r2SCAN gives an In atom (bonded to 4 O; 3.86 Å from the defect) at an O vacancy holding one H (charge +1; as H on metal; the missing O was bonded to 1 Ga and 3 Zn; nearest metals Ga at 1.7 Å, Zn at 2.0 Å, Zn at 2.3 Å, Zn at 2.6 Å and Ga at 3.8 Å) in a-InGaZnO$_4$ (low density, 4.75 g/cc) (remark: not checked against measurements; a learned potential made the glass; without the cell's charged background, about 0.2 eV higher per unit of positive charge; with the core hole its sign may differ) an In 1s binding energy shift in the initial-state approximation, relative to the In mean in the pristine film of 0.41 eV and an initial-state In 1s core-level binding energy shift relative to the same atom in the defect-free structure of 0.20 eV.